Calculated properties

Calculations on the reaction Ru(hfac)2(CO)2* → Ru(CF3C(O)CC(CF3)O)(hfac)(CO)2* + H* on Ru(0001) precovered with 0.6 hfac per nm² (1.59 nm² cell, hfac: hexafluoroacetylacetonate) with harmonic transition-state theory on r2SCAN+rVV10//rev-vdW-DF2 (remark: the same calculation in rev-vdW-DF2 missed its lab check on clean surfaces' barriers; any barrier to entering the layer is left out; may be too fast, as any rise to the separated fragments isn't counted) yield a log10 of the reaction probability per collision from the gas (300 °C, if the layer doesn't block it) of 0.0.
Calculations on HI* dissociation into H* and I* on C6H6-covered Mo(110) (C6H6 coverage 1.7 nm⁻²) (lateral cell area: 1.75 nm²) with harmonic transition-state theory on r2SCAN+rVV10//rev-vdW-DF2 (remark: the same calculation in rev-vdW-DF2 missed its lab check on clean surfaces' barriers; any barrier to entering the layer is left out) yield a log10 of the reaction probability per collision from the gas (300 °C, if the layer doesn't block it) of 0.0.